Calculations on Rb2PdS2 in Immm, #71 (uniaxial strain ε = +1% along [100]) with r²SCAN yield a static permittivity of 8.5.

With r2SCAN+D3(BJ)-ATM, we obtain for ScAsO3 in R3m, #160 a static permittivity of 9.2.

Calculations on Na2SnCl4F2 in C2/m, #12 with GGA-PBEsol yield a static permittivity of 6.9.

As measured, BaO (Fm-3m) has a static permittivity of 34 (at 248 and 333 K, 600 MHz). With r²SCAN, we obtain for BaO in F-43m, #216 a static permittivity of 9.2.

With GGA-PBEsol, we obtain for K2Mg3GeP4 in C222 (remark: doubtful) a static permittivity of 15.1.

With GGA-PBEsol, we obtain for Al3PAsSb in Cm, #8 (remark: doubtful) a static permittivity of 12.1.

With r²SCAN, we obtain for Zn2SiGePAs3 in P1, #1 a static permittivity of 13.2.

With r²SCAN, we obtain for KNaCdSiS2Se2 in P1 a static permittivity of 11.7.

Calculations on Cd4S3Se in P-4m2, #115 with r2SCAN+D3(BJ) yield a static permittivity of 9.2.

Experiment gives HfO2 (phase not stated) a static permittivity of 25 (gate dielectric). With r²SCAN, we obtain for t-HfO2 (uniaxial strain ε = -1% along [110]) a static permittivity of 94.2.

Calculations on KNa2H3 in Immm, #71 with r²SCAN yield a static permittivity of 11.3.

With GGA-PBEsol, we obtain for NaScBi2O6 in R3, #146 (+3% (0001) biaxial strain, out-of-plane dimension fixed) (remark: doubtful) a static permittivity of 29.1.